DFT results

Within PBEsol, Pd3In2Sb [Cmcm] (remark: without LO-TO splitting) is found to have a highest zone-center phonon of 225 cm-1.
Within SevenNet-0 (machine-learned potential), V(Mn)[0] (next to 2 Fe, 4 Mn and 8 Ni) in Mn4FeNi5 [C2/m] (30-atom supercell, elemental reference states) is found to have a formation energy of 1.35 eV.